{"formula": "La4Cu2O", "sg": "I4/mmm", "case": "(100) surface, 12.3 Å film", "xc": "SevenNet-0 (machine-learned potential)", "specific surface energy [J/m^2]": 0.50}
{"formula": "tetragonal SrIn8(100) slab", "sg": "#139", "case": "4.9 Å thick film", "xc": "r2SCAN", "specific surface energy [J/m^2]": 0.49}
{"formula": "trigonal Cs2ThI6(10-10) slab", "sg": "#164", "case": "14.5 Å thick film", "xc": "r2SCAN+rVV10", "specific surface energy [J/m^2]": 0.15}
{"formula": "tetragonal Cd4SSe2Te(100) slab", "sg": "#121", "case": "9.2 Å thick film", "xc": "HSE06", "remark": "doubtful: the cell's symmetry or starting geometry may have kept it from a lower structure", "specific surface energy [J/m^2]": 0.69}
{"formula": "orthorhombic FeCo2B(010) slab", "sg": "#62", "case": "6.5 Å thick film", "xc": "r2SCAN", "specific surface energy [J/m^2]": 2.90}
{"formula": "V5Ge", "sg": "Cmmm", "case": "(100) surface, 10.3 Å film", "xc": "BLYP", "remark": "doubtful: it includes the strain energy of another functional's geometry", "specific surface energy [J/m^2]": 1.85}
{"formula": "orthorhombic BaMgS2(100) slab", "sg": "#62", "case": "7.1 Å thick film", "xc": "PBEsol", "specific surface energy [J/m^2]": 0.59}
{"formula": "Y4CuIn", "sg": "P21/m", "case": "(010) surface, 10.4 Å film", "xc": "HSE06", "remark": "doubtful: it includes the strain energy of another functional's geometry", "specific surface energy [J/m^2]": 1.18}
{"formula": "trigonal Cd6SSe5(10-10) slab", "sg": "#157", "case": "12.8 Å thick film", "xc": "Stillinger-Weber (force field)", "specific surface energy [J/m^2]": 0.79}
{"formula": "cubic BaB6(110) slab", "sg": "#221", "case": "9.0 Å thick film", "xc": "r2SCAN", "specific surface energy [J/m^2]": 2.76}
{"formula": "trigonal Ga5AlN3As3(10-10) slab", "sg": "#157", "case": "10.7 Å thick film", "xc": "r2SCAN+SOC", "remark": "doubtful: it includes the strain energy of another functional's geometry", "specific surface energy [J/m^2]": -0.17}
{"formula": "Ag3Cu4", "sg": "Cm", "case": "(010) surface, 6.9 Å film", "xc": "PBEsol", "specific surface energy [J/m^2]": 1.46}